Calculated properties

a shorted capacitor of polar (Pca21) ZrO2 (001) between W(110) electrodes, 8 cation planes thick, bcc W strained to fit the film, abrupt single-domain model, polarization counted from cubic fluorite, polarized from bottom to top, with one O moved from the film's outermost layer into the electrode at the top interface, one per 80 Å², neutral cell, planes counted from the interface that the polarization points away from by r2SCAN+rVV10 (remark: not checked against measurements) -> defect-induced band shift relative to the Fermi level in cation plane 1 -0.02 eV, defect-induced band shift relative to the Fermi level in cation plane 2 -0.07 eV, defect-induced band shift relative to the Fermi level in cation plane 3 -0.11 eV, defect-induced band shift relative to the Fermi level in cation plane 4 -0.16 eV, defect-induced band shift relative to the Fermi level in cation plane 5 -0.19 eV, defect-induced band shift relative to the Fermi level in cation plane 6 -0.22 eV
wurtzite Al0.67Sc0.33N(0001) capacitor with short-circuited Pt(111) electrodes, 8 cation planes thick, ordered alloy with zigzag chains of the rarer cation, fcc Pt strained to fit the film, abrupt single-domain model, polarized from bottom to top, with one added N atom in the layer of cation plane 6 from the bottom, one per 55 Å², neutral cell, planes counted from the interface that the polarization points away from by r2SCAN+rVV10 (remark: not checked against measurements) -> defect-induced band shift relative to the Fermi level in cation plane 1 0.02 eV, defect-induced band shift relative to the Fermi level in cation plane 2 0.02 eV, defect-induced band shift relative to the Fermi level in cation plane 3 0.03 eV, defect-induced band shift relative to the Fermi level in cation plane 4 0.12 eV, defect-induced band shift relative to the Fermi level in cation plane 5 0.14 eV, defect-induced band shift relative to the Fermi level in cation plane 6 0.06 eV
short-circuited Mo(110)/Hf0.5Zr0.5O2(001)/Mo(110) capacitor with a polar Pca2_1 film, 8 cation layers thick, ordered cation sublattice, bcc Mo matched to the film's in-plane cell, single-domain model with abrupt interfaces, polarization taken relative to cubic fluorite, polarization pointing upward, one added O between cation layers 6 and 7 from the bottom, 1 O per 79 Å², neutral supercell, layer indices from the interface at the tail of P by r2SCAN+rVV10 (remark: not checked against measurements) -> defect-induced band shift relative to the Fermi level in cation plane 1 0.06 eV, defect-induced band shift relative to the Fermi level in cation plane 2 0.15 eV, defect-induced band shift relative to the Fermi level in cation plane 3 0.23 eV, defect-induced band shift relative to the Fermi level in cation plane 4 0.30 eV, defect-induced band shift relative to the Fermi level in cation plane 5 0.36 eV, defect-induced band shift relative to the Fermi level in cation plane 6 0.41 eV